DFT results

PBEsol gives NaAgClBr (R3m) a C13 of 27.65 GPa, a C33 of 42.48 GPa and a C44 of 10.94 GPa.
PBEsol predicts that SnSiC2 (P3m1) has a C13 of 63.28 GPa, a C33 of 417.3 GPa and a C44 of 94.30 GPa.
PBEsol gives Zn2Cd2S3Se (P3m1) a C13 of 44.81 GPa, a C33 of 119.2 GPa, a C44 of 18.22 GPa, a Poisson's ratio (Hill) of 0.348, an aggregate compressional wave velocity VP of 4.418 km s⁻¹ and a transverse wave speed cT in a polycrystalline solid of 2.134 km s⁻¹.
r²SCAN+rVV10 predicts that Ga3InTeSe3 (P3m1) has a C13 of 9.93 GPa, a C33 of 33.88 GPa, a C44 of 9.06 GPa and a Poisson's ratio (Hill) of 0.247.
PBEsol gives NbZrC2 (P4/mmm) a C13 of 109.0 GPa, a C33 of 632.0 GPa, a C44 of 177.3 GPa, a Poisson's ratio (Hill) of 0.207, an aggregate compressional wave velocity VP of 8.667 km s⁻¹ and a transverse wave speed cT in a polycrystalline solid of 5.270 km s⁻¹.
PBE predicts that Ru2TaTi (P4/mmm) has a C13 of 203.0 GPa, a C33 of 293.9 GPa, a C44 of 87.40 GPa, a Poisson's ratio (Hill) of 0.347, an aggregate compressional wave velocity VP of 5.359 km s⁻¹ and a transverse wave speed cT in a polycrystalline solid of 2.591 km s⁻¹.
PBEsol gives Al4PAs2Sb (I-42m) a C13 of 53.35 GPa, a C33 of 103.2 GPa, a C44 of 48.98 GPa, a Poisson's ratio (Hill) of 0.273, a Vickers hardness (empirical model) of 5.677 GPa and an aggregate compressional wave velocity VP of 5.782 km s⁻¹.
r2SCAN predicts that Al2AsSb (P-4m2) has a C13 of 46.90 GPa, a C33 of 99.58 GPa, a C44 of 47.97 GPa, a Poisson's ratio (Hill) of 0.254, a Vickers hardness (empirical model) of 5.717 GPa and an aggregate compressional wave velocity VP of 5.367 km s⁻¹.
vdW-DF-C09 gives RbCsH2 (P4/mmm) a C13 of -1.75 GPa, a C33 of 50.39 GPa, a C44 of 6.29 GPa, a Poisson's ratio (Hill) of 0.196, an aggregate compressional wave velocity VP of 2.900 km s⁻¹ and a transverse wave speed cT in a polycrystalline solid of 1.783 km s⁻¹.
PBEsol predicts that Sc4InN5 (I4/m) has a C13 of 120.6 GPa, a C33 of 377.0 GPa and a C44 of 154.9 GPa.
PBE predicts that LiSbS3 (R3c) has a C13 of 27.93 GPa, a C33 of 82.96 GPa, a C44 of 25.09 GPa, a Poisson's ratio (Hill) of 0.261, an aggregate compressional wave velocity VP of 4.635 km s⁻¹ and a transverse wave speed cT in a polycrystalline solid of 2.636 km s⁻¹.
r2SCAN predicts that ZrNbCN (P4/mmm) has a C13 of 127.0 GPa, a C33 of 543.5 GPa, a C44 of 148.4 GPa, a Poisson's ratio (Hill) of 0.235, an aggregate compressional wave velocity VP of 8.392 km s⁻¹ and a transverse wave speed cT in a polycrystalline solid of 4.941 km s⁻¹.